r²SCANh gives Lu6CuIn5O18 in Cm a net magnetization of 0.0 μB per atom.
DFT-LDA predicts that orthorhombic GaSiTi in Cmcm, orthorhombic has a net magnetization of 0.0 μB per atom.
r2SCAN meta-GGA predicts that hexagonal Rh2Sn2Zn3 in P63/mmc, hexagonal has a net magnetization of 0.0 μB per atom.
r²SCAN+rVV10 gives monoclinic Br8Rb2Sn3 in C2/m, monoclinic a net magnetization of 0.0 μB per atom.
r2SCAN meta-GGA gives orthorhombic AlMg2Tm3 in Cmmm, orthorhombic (remark: 4f moments left out) a net magnetization of 0.0 μB per atom.
r²SCAN+rVV10 predicts that triclinic Al4AuCu3Te8 in P1, triclinic has a net magnetization of 0.0 μB per atom.
r²SCANh predicts that monoclinic GeTe4Y4 in C2/m, monoclinic has a net magnetization of 0.0 μB per atom.
HSEsol gives AgPb7Al16Te32 in I422 a net magnetization of 0.0 μB per atom.
HSE06 hybrid DFT predicts that trigonal F4La2S in P-3m1, trigonal has a net magnetization of 0.0 μB per atom.
r²SCAN+rVV10 gives monoclinic AuI4K in P21/c, monoclinic a net magnetization of 0.0 μB per atom.
r2SCAN meta-GGA predicts that monoclinic RhSn3Sr3 in C2/m, monoclinic has a net magnetization of 0.0 μB per atom.
r2SCAN meta-GGA predicts that monoclinic H6NaNi3 in C2/m, monoclinic has a net magnetization of 0.0 μB per atom.
r2SCAN meta-GGA predicts that Pd5Se2 in C2/c has a net magnetization of 0.0 μB per atom.
r²SCAN+rVV10 predicts that Sr2Ni2Si in R-3m has a net magnetization of 0.0 μB per atom.
r²SCAN+U+rVV10 predicts that Fe2Al2Se5 in Cm has a net magnetization of 0.0 μB per atom.
r²SCANh predicts that tetragonal AlNaTe2 in I4/mcm, tetragonal has a net magnetization of 0.0 μB per atom.
r²SCAN+U+rVV10 gives Ti2VO5 in C2/c a net magnetization of 0.0 μB per atom.
HSE06 hybrid DFT predicts that monoclinic InO8P2Sc in C2/m, monoclinic has a net magnetization of 0.0 μB per atom.
r2SCAN meta-GGA gives CaHf2N3 in Pnma a net magnetization of 0.0 μB per atom.
r2SCAN meta-GGA predicts that monoclinic Se2SiSr2Te2 in P21/m, monoclinic has a net magnetization of 0.0 μB per atom.
r²SCAN+rVV10 gives tetragonal HgLi2SnTe4 in I-42m, tetragonal a net magnetization of 0.0 μB per atom.
r²SCAN+rVV10 predicts that rhombohedral Al4As4CdSe in R3m, rhombohedral has a net magnetization of 0.0 μB per atom.
r²SCANh predicts that TlGa28Al3O48 in P1 has a net magnetization of 0.0 μB per atom.
r²SCAN+rVV10 predicts that wurtzite InSb has a net magnetization of 0.0 μB per atom.
r2SCAN meta-GGA predicts that tetragonal Al2NbZn in P4/mmm, tetragonal has a net magnetization of 0.0 μB per atom.
r²SCAN+rVV10 gives triclinic HfO40Pd8Se15 in P1, triclinic a net magnetization of 0.0 μB per atom.
r²SCAN+rVV10 gives Cd3O2Cl2 in P21/c a net magnetization of 0.0 μB per atom.
r²SCAN+rVV10 predicts that tetragonal BaLi2SnTe4 in I-42m, tetragonal has a net magnetization of 0.0 μB per atom.
DFT-LDA predicts that L12 Ga3Sc has a net magnetization of 0.0 μB per atom.
r²SCAN+rVV10 gives TaSb3O8 in Pc a net magnetization of 0.0 μB per atom.
r2SCAN meta-GGA gives DyRhZn in Pnma (remark: 4f moments left out) a net magnetization of 0.0 μB per atom.
r2SCAN meta-GGA gives orthorhombic N8Nb7O24Sr16V in Amm2, orthorhombic a net magnetization of 0.0 μB per atom.